Simulation summary

Within PBEsol ΔSCF on r2SCAN+rVV10 geometries, a surface Pt atom (bonded to 9 Pt, and to Co of the adsorbate; level with the adsorbate-free surface's top heavy atom) beside the adsorbed product of the step CoCp(CO)2 → Co(C5H5)(CO)* + CO* on bare (111)-oriented platinum surface (coverage 0.94 per nm²) (remark: its lab check passed, but had no case like this; not fully relaxed in its magnetic state; the product may have lower forms) is found to have a Pt 4f7/2 core-level binding energy relative to E_F (calibrated against one experimental peak) of 71.06 eV and a binding energy offset of the platinum 4f7/2 photoemission peak from the substrate's own peak of 0.00 eV.